Calculated properties

YZrB4 (space group Immm) | PBE | density of states within about 0.4 eV of the Fermi energy: 0.216 states/eV per atom | isotropically averaged Drude plasma energy: 4.959 eV | direction-averaged ρλ: 14.01 10⁻¹⁶ Ω m² | energy of mixing ΔE_mix (reference states: YB2 and ZrB2, both in space group P6/mmm): 21.06 meV per atom
fcc Ir (space group Fm-3m, cubic), (111)-oriented surface, 6.7 Å film | PBE | average nearest-neighbor distance: 2.688 Å | film thickness (nucleus to nucleus): 4.347 Å | shortest interatomic distance d_min: 2.688 Å
ordered Si0.5Ge0.25Sn0.25 (space group P3m1, trigonal), (11-20)-oriented surface, 4.1 Å film, hydrogen-capped | AM05 | E_vac − E_VBM: 5.31 eV
AlScO3 (space group P3m1, trigonal), 2D form, 1 layer | PBE+D3(BJ) | ΔE_f: -3.09 eV atom⁻¹
rock salt CaO | LDA | ΔE_f: -3.26 eV atom⁻¹; vs observed: formation enthalpy -635.09 kJ/mol
BaSrF2I2, 2D form | PBE0@PBE | CBM depth below vacuum: 1.55 eV
TiCuAl (space group P3m1, trigonal), Vac_Ti^×, 27-atom cell, from the pure elements | SevenNet-l3i5 (machine-learned potential) | defect formation energy: 1.41 eV
CoAsP (space group P21, monoclinic), (100)-oriented surface, 5.2 Å film | PBE | average nearest-neighbor distance: 2.211 Å | film thickness (nucleus to nucleus): 3.457 Å | shortest interatomic distance d_min: 2.178 Å
rock-salt TiN (space group Fm-3m), (110) surface, 4.5 Å film | PBEsol | work function φ: 3.16 eV; vs observed: TiN (Fm-3m): work function 3.9 eV (device electrode)
TaTiRu2 (space group P4/mmm), (110) surface, 6.5 Å film | PBE (remark: doubtful: it includes the strain energy of another functional's geometry) | surface energy per unit area: 2.29 J/m^2
rock salt InN (space group Fm-3m, cubic) | MS2 | polycrystalline shear modulus in the Voigt-Reuss-Hill approximation: 97.86 GPa | VRH Young's modulus: 245.6 GPa | C11: 268.5 GPa | C12: 116.5 GPa | C44: 115.9 GPa | Poisson's ratio (Hill): 0.255
ScBiSb2Te6, sheet | PBEsol | average nearest-neighbor distance: 2.940 Å | thickness between the outermost atoms: 7.313 Å | unit-cell parameter a: 4.214 Å | unit cell dimension b: 7.366 Å | avg. distance from Bi to its 6 NNs: 3.122 Å | avg. distance from Sc to its 6 NNs: 2.937 Å
ScSiGeNbTe8 (space group Cm, monoclinic) | PET-OMAD-S (machine-learned potential) | polycrystalline shear modulus in the Voigt-Reuss-Hill approximation: 18.77 GPa | VRH Young's modulus: 46.78 GPa | frequency of the highest optical mode at Γ in the computed cell: 323.9 cm^-1 | energy of mixing ΔE_mix (reference states: ScGe2NbTe8 and ScSi2NbTe8, both in space group Cm): 7.957 meV per atom | Poisson's ratio (Hill): 0.246 | v_L (polycrystal): 2.951 km/s
antiperovskite La3InN (space group Pm-3m) | r²SCAN+rVV10 | density of states within about 0.4 eV of the Fermi energy: 0.479 states/eV per atom
ScInN2 (space group R-3m) | PBEsol | m_e*: 0.40 m_e
BeGa2Ti3 (space group P-3m1, trigonal) | PBEsol | ΔE_f: -0.28 eV atom⁻¹